## CIN in R3m, No. 160
DFT (LDA) results
formation energy: 0.44 eV per atom
experiment: formation enthalpy = 39.71 kcal/mol, or 0.574 eV/atom (298 K)

## PtRe2Se2Te4 in P-6m2, No. 187
DFT (r2SCAN) results
remark: doubtful: it includes the strain energy of another functional's geometry
formation energy: 0.11 eV per atom

## ordered BeS0.2Te0.8 in Imm2, No. 44
PET-OMat-S+D3(BJ) (machine-learned potential) results
formation energy: -0.44 eV per atom

## C18H8N4Te2 in C2/m, No. 12
HSE06+D3(BJ) results
remark: doubtful: it includes the strain energy of another functional's geometry
formation energy: 0.19 eV per atom

## Ag4Au3In3Pd2 in P3m1, No. 156
r2SCAN+rVV10 results
remark: doubtful: it includes the strain energy of another functional's geometry
formation energy: -0.07 eV per atom

## AgCo7 in P-6m2
SevenNet-l3i5 (machine-learned potential) results
formation energy: 0.18 eV per atom

## AlAs3Ga2 in F222, No. 22
DFT (PBEsol) results
formation energy: -0.06 eV per atom

## Ba7S2Y3 in Cmmm, No. 65
hybrid DFT (HSE06) results
remark: doubtful: it includes the strain energy of another functional's geometry
formation energy: -0.44 eV per atom

## CaHLi2P in Cmcm, No. 63
DFT (PBEsol) results
formation energy: -0.76 eV per atom

## Co2GaSc in Cmcm, No. 63
DFT (r2SCAN) results
remark: doubtful: it includes the strain energy of another functional's geometry
formation energy: -0.21 eV per atom

## Co8Nb in I4/mmm, No. 139
SevenNet-l3i5 (machine-learned potential) results
formation energy: -0.04 eV per atom

## BiInSn in Pnma, No. 62
AM05 results
remark: doubtful: it includes the strain energy of another functional's geometry
formation energy: 0.04 eV per atom

## AlGaMgS3Se in Cc, No. 9
SOGGA results
formation energy: -0.91 eV per atom

## BaO3Sn in R-3m, No. 166
SevenNet-0 (machine-learned potential) results
formation energy: -2.15 eV per atom

## BCFeHf in P4/nmm, No. 129
MS2 results
remark: not the ground state; doubtful: it includes the strain energy of another functional's geometry
formation energy: -0.53 eV per atom

## S4SeZr in P2/m, No. 10
PET-OMAD-S+D3(BJ) (machine-learned potential) results
formation energy: -0.77 eV per atom

## GaMnPd2 in Fm-3m, No. 225
DFT (r2SCAN) results
formation energy: -0.60 eV per atom
experiment: formation enthalpy = -0.565 eV/atom (L21)

## HfS4Se2Ti2 in P-3m1, No. 164
rev-vdW-DF2 results
formation energy: -1.44 eV per atom

## ordered Hf0.75Zr0.25Se0.75Te1.25 in P3m1, No. 156
vdW-DF-cx results
remark: doubtful: it includes the strain energy of another functional's geometry
formation energy: -1.05 eV per atom

## Al3Ir2PdZr3 in P-62m, No. 189
r2SCAN-L results
formation energy: -0.90 eV per atom

## FLuTe in Cmcm, No. 63
rev-vdW-DF2 results
formation energy: -2.55 eV per atom

## BaHgI2O2Pb in Cm, No. 8
MACE-MPA-0+D3(BJ) (machine-learned potential) results
formation energy: -1.55 eV per atom

## Al5CuPt4 in P4/mmm, No. 123
hybrid DFT (HSE06) results
remark: doubtful: it includes the strain energy of another functional's geometry
formation energy: -0.95 eV per atom

## C4CrV2Zr in R3m, No. 160
DFT (r2SCAN) results
remark: doubtful
formation energy: -0.45 eV per atom

## La6HfSc2 in C2/m, C2/m order with 67% unlike pairs
DFT (PBEsol) results
formation energy: 0.10 eV per atom

## ordered Cd0.25Zn0.75Se0.5Te0.5 in R3m, No. 160
DFT (r2SCAN) results
formation energy: -0.67 eV per atom

## AgPt5 in P-62m, No. 189
DFT (PBEsol) results
formation energy: 0.09 eV per atom

## SSe2Te3Zn6 in Amm2, No. 38
hybrid DFT (HSE06) results
formation energy: -0.72 eV per atom

## Al6MoTi in C2/m, No. 12
PET-OMat-S (machine-learned potential) results
formation energy: -0.36 eV per atom

## Hf3S4Te2 in P3m1
rev-vdW-DF2 results
formation energy: -1.41 eV per atom

## Ba3Mg2Cu2Bi4 in P-3m1
DFT (r2SCAN) results
formation energy: -0.73 eV per atom

## Cu2NbPt5 in I4/mmm, No. 139
WC results
remark: doubtful: it includes the strain energy of another functional's geometry
formation energy: -0.43 eV per atom